First-principles data

* α-cristobalite SiO2(101) slab with 4.9 single Si–OH groups per square nanometer of surface, reaction B-O-H* + GaMe3 → B-O-GaMe2* + CH4 (next cycle's ligand exchange; following O-H* + BCl3 → O-BCl2* + HCl and then O-BCl2* + H2O → O-BCl(OH)* + HCl and then O-BCl(OH)* + H2O → O-B(OH)2* + HCl; the grafted B is bonded to one O of the surface), A_cell = 1.63 nm²: HSE06-D3(BJ)//r2SCAN+rVV10 E_LUMO of the reacted slab vs. vacuum (any gas-phase product removed) -1.12 eV
* H-terminated Ge(111) (one H per surface Ge atom), etch step (*Ge)SiI3 + H2O(g) → *GeH + SiI3(OH)(g) (H2O breaking the last Si-Ge back bond), A_cell = 1.25 nm²: r2SCAN+rVV10 (remark: its k-points omit Γ, so the gap may be too wide) E_LUMO − E_vac of the slab (after the step, any gaseous product desorbed) -3.20 eV